DFT results

crystal, symmetry, system, method, remark, result
Cd3SSeTe, P3m1, "neutral Te-on-S antisite, under -1.5% of biaxial strain in the (0001) plane (on the ordered crystal's own axes), 24-atom cell, from the pure elements", r2SCAN+D4, doubtful: it includes the strain energy of another functional's geometry, E_form 0.74 eV
Sn2Pt2S7Se, Cm, "2D sheet, 2 layers", PBE+D3(BJ), -, hole eff. mass (directional harmonic avg.) 0.955 mₑ